DFT results

Within r2SCAN+rVV10, Bi3Ca7N2 [I4/mmm] is found to have a Fermi-level density of states of 0.27 per eV per atom.

Al5Ga4Zn [Pmmm] was studied in r²SCAN, where its Fermi-level density of states equals 0.37 per eV per atom.

Rb5PtAs2 [P63/mmc] was studied in r2SCAN+rVV10, where its Fermi-level density of states equals 0.26 per eV per atom.

HfTaFeCo [F-43m] was studied in r²SCAN, where its Fermi-level density of states equals 0.54 per eV per atom.

CuNi2Mg2 [P4/mbm] was studied in r²SCAN, where its Fermi-level density of states equals 0.25 per eV per atom.

Within r²SCAN, BaAu6Sb2 [P4/mmm] is found to have a Fermi-level density of states of 0.25 per eV per atom.

Pt3Nb2 [Immm] was studied in r²SCAN, where its Fermi-level density of states equals 0.56 per eV per atom.

AuMoV [C2/m] was studied in r²SCAN, where its Fermi-level density of states equals 0.53 per eV per atom.

LaNb6Sn6 [Immm] was studied in r²SCAN, where its Fermi-level density of states equals 0.31 per eV per atom.

Within r²SCAN, Heusler AlTiRu2 [Fm-3m] is found to have a Fermi-level density of states of 0.88 per eV per atom.

Within r²SCAN, FeNb [R-3m] is found to have a Fermi-level density of states of 0.76 per eV per atom.

Within r²SCAN, Ba2Pd6P3 [P-62m] is found to have a Fermi-level density of states of 0.25 per eV per atom.

HgPdGd [P-62m] was studied in r²SCAN, where its Fermi-level density of states equals 0.63 per eV per atom.

PtIr3Y2Ge4 [P-4m2] was studied in r²SCAN, where its Fermi-level density of states equals 0.34 per eV per atom.

HfZr2IrAg2Al3 [Amm2] was studied in r²SCAN, where its Fermi-level density of states equals 0.64 per eV per atom.

Sc2Rh3Al [P4/mmm] was studied in r²SCAN, where its Fermi-level density of states equals 0.26 per eV per atom.

OsSc3C3 [Cmcm] was studied in r²SCAN, where its Fermi-level density of states equals 0.53 per eV per atom.

V5Ge [Cmmm] was studied in r²SCAN, where its Fermi-level density of states equals 0.87 per eV per atom.

Within r²SCAN, Zn3Pd4Mg2 [C2/m] is found to have a Fermi-level density of states of 0.27 per eV per atom.

La5Ir6In11 [Cmmm] was studied in r²SCAN, where its Fermi-level density of states equals 0.42 per eV per atom.

Within r2SCAN+rVV10, HgSnBi2 [R-3m] is found to have a Fermi-level density of states of 0.55 per eV per atom.

Within r²SCAN, CuNiAs6 [C2/m] is found to have a Fermi-level density of states of 0.48 per eV per atom.

La3Ag2Al7 [R-3m] was studied in r²SCAN, where its Fermi-level density of states equals 0.41 per eV per atom.

Within r²SCAN, Ir2Ti4O [Fd-3m] is found to have a Fermi-level density of states of 0.86 per eV per atom.

Ag2Ca2SrGe2 [R-3m] was studied in r²SCAN, where its Fermi-level density of states equals 0.12 per eV per atom.

Al5Ag5La2 [Pmmm] was studied in r²SCAN, where its Fermi-level density of states equals 0.32 per eV per atom.

Ni12FeAs3 [P4/mmm] was studied in r²SCAN, where its Fermi-level density of states equals 0.82 per eV per atom.

Y2CuAu3 [P4mm] was studied in r²SCAN, where its Fermi-level density of states equals 0.36 per eV per atom.

ThCoBN [P4/nmm] was studied in r²SCAN, where its Fermi-level density of states equals 0.36 per eV per atom.

Within r2SCAN+rVV10, La5Se6 [C2/m] is found to have a Fermi-level density of states of 0.49 per eV per atom.

Pd9Cr2V [P4/mmm] was studied in r²SCAN, where its Fermi-level density of states equals 1.03 per eV per atom.

Within r²SCAN, Sc4ZrGa5 [P4/mmm] is found to have a Fermi-level density of states of 0.59 per eV per atom.